| compound | space group | system | method | result |
|---|---|---|---|---|
| hafnium titanium niobium germanide HfTiNbGe | P4mm, #99 | same cell size and shape as HfTiNbSn | DFT-HSE06 | density of states within about 0.2 eV of the Fermi level 0.543 states/eV per atom; mean Fermi velocity 4.078 10⁵ m/s |
| Nb2TaMo | C2/m | on the lattice of Nb2WMo | DFT-r2SCAN | density of states within about 0.2 eV of the Fermi level 1.098 states/eV per atom; mean Fermi velocity 5.538 10⁵ m/s; Drude plasma energy (mean over directions) 8.412 eV; resistivity times mean free path, ρλ (mean over directions) 4.904 10⁻¹⁶ Ω m² |
| intermetallic Ag3CuAl4 | P4/mmm, #123 | - | DFT-r2SCAN | density of states within about 0.2 eV of the Fermi level 0.353 states/eV per atom |
| intermetallic Cu3ZnAl2 | P4/mmm, #123 | - | GAM | density of states within about 0.2 eV of the Fermi level 0.216 states/eV per atom; elastic constant C11 99.01 GPa; elastic constant C12 98.28 GPa; elastic constant C13 111.7 GPa; elastic constant C33 123.5 GPa; elastic constant C44 120.3 GPa |
| intermetallic V5Ru | Cmmm, #65 | under biaxial strain of +1.5% in the (100) plane | optB88-vdW | density of states within about 0.2 eV of the Fermi level 0.977 states/eV per atom |
| intermetallic Zr4PdHg | P4/mmm, #123 | - | LDA (VWN)+SOC | density of states within about 0.2 eV of the Fermi level 0.832 states/eV per atom |
| intermetallic Rh2ZnIn | P4/mmm, #123 | under biaxial strain of +1% in the (110) plane | DFT-r2SCAN | density of states within about 0.2 eV of the Fermi level 0.319 states/eV per atom; mean Fermi velocity 6.281 10⁵ m/s; energy relative to the unstrained cell 2.958 meV/atom; mean in-plane stress, positive in tension 3.105 GPa |
| Co2Fe | C2/c | +2.4% uniaxial strain along [010] | vdW-DF2 | density of states within about 0.2 eV of the Fermi level 0.965 states/eV per atom; spin polarisation near the Fermi level -63.74 %; largest spin moment on one atom 2.578 μB |